Computed values

Within PBEsol+U, ilmenite NiTiO3 (space group R-3) (remark: not the ground state) is found to have a maximum spin magnetic moment on a single atom of 1.737 μ_B. Measurements on NiTiO3 (R-3) find an ordered moment of 2.3 μB (for Ni, neutron diffraction).
NaLaHfZrO6 (space group Cm) was studied in r2SCAN, where its volume per atom equals 13.4 Å3/atom.
Within PBE, the (010) facet of yttrium scandium indium nitride (YSc2In2N5) (space group Imm2, #44) (7.0-Å-thick slab) is found to have an average nearest-neighbor distance of 2.278 Å, a slab thickness between the outermost nuclei of 4.771 Å and a minimum distance between any two atoms of 2.180 Å.
Within vdW-DF, the (001) facet of cobalt tungsten phosphide (CoWP) (space group Pnma, #62) (6.7-Å-thick slab) is found to have a specific surface energy of 2.26 J m-2.
The (11-20) facet of As1 Ga3 P2 (space group P3m1, #156) (7.8-Å-thick slab) was studied in r2SCAN (remark: doubtful: it includes the strain energy of another functional's geometry), where its specific surface energy equals 0.82 J m-2.
Within SevenNet-l3i5+D3(BJ) (machine-learned potential), Ge1 O4 Si1 (space group F222, #22) is found to have a formation enthalpy of -2.19 eV/atom.
Within LDA, the (100) facet of polar orthorhombic hafnium(IV) oxide (space group Pca21, #29) (10.4-Å-thick slab) (remark: doubtful: it includes the strain energy of another functional's geometry) is found to have a specific surface energy of 1.94 J m-2.
Cl(S) (site 3 of 3) in Mo1 Re1 S3 Te1 (space group P3m1, #156) (16.7% Cl doping) was studied in PBE+D3(BJ), where its length of lattice vector a equals 3.174 Å, its c equals 12.86 Å, its mean dopant–neighbour distance over the 3 closest atoms equals 2.578 Å and its volume change per atom equals 1.142 %.
The (111) surface of antifluorite Mg2Ge (space group Fm-3m) (7.4 Å film) was studied in LDA (remark: doubtful: it includes the strain energy of another functional's geometry), where its specific surface energy equals 0.68 J m-2.
N(O) (site 2 of 3) in chromic anhydride (space group Ama2, #40) (16.7% N doping) was studied in vdW-DF-cx+U (remark: doubtful), where its calculated widest band gap in the vicinity of the Fermi level equals 0.848 eV. As measured, undoped CrO3 (Ama2) has an optical gap of 2.0 eV (crystalline).
Pd substituting for Co in C15 TaCo2 (space group Fd-3m) (1 in 16) was studied in LDA (remark: doubtful: it includes the strain energy of another functional's geometry), where its ΔE_sub equals 0.66 eV.
Within HSE06, the (11-20) facet of gallium aluminum arsenide (GaAlAs2) (space group R3m, #160) (8.0-Å-thick slab) is found to have a calculated direct band gap of 2.206 eV.